First-principles data

Calculations on silica (space group Pna21, #33) (uniaxial strain ε = -0.8% along [001]) with optB88-vdW yield a theoretical band gap of 5.91 eV. In the lab, unstrained SiO2 (phase not stated) shows a band gap of 9.0 eV (indirect).
With DFT-LDA, we obtain for ordered Sn0.5Si1.5C3 (space group R3m, #160) a theoretical band gap of 0.00 eV.
With GW (G0W0 from PBE), we obtain for BaCaHfZrO6 (space group Pmmm, #47) a theoretical band gap of 5.06 eV.
Calculations on Li2TaNbO6 (space group P4/m) with LAK yield a theoretical band gap of 2.62 eV.
With HSEsol, we obtain for Zn3S2Te (space group I-4m2, #119) ((001) in-plane biaxial strain of -4.5%) a theoretical band gap of 1.54 eV.
Calculations on BaSrMo2O6 (space group P4/mmm, #123) (+2% (110) biaxial strain, out-of-plane dimension fixed) with DFT (PBEsol) yield a theoretical band gap of 0.00 eV.
With GW (G0W0 from PBE), we obtain for AlBNP (space group P3m1, #156) a theoretical band gap of 2.23 eV.
With TASK, we obtain for α-gallium oxide a theoretical band gap of 4.38 eV. Experimentally, Ga2O3 (R-3c) has a band gap of 5.1 eV (α, corundum).
With HSE06@PBE, we obtain for Cd8SSeTe6 (space group Pmm2, #25) ((100) in-plane biaxial strain of -1%) a theoretical band gap of 1.23 eV.
With HSE03, we obtain for SnGe4Si7 (space group Cm, #8) a theoretical band gap of 0.42 eV.
Calculations on MnSbSe2I (space group C2/m) (spins ferromagnetic) with DFT (PBE) yield a theoretical band gap of 0.51 eV.
Calculations on HfSnS2Se2 (space group P2/m, #10) with r2SCAN meta-GGA yield a theoretical band gap of 0.00 eV.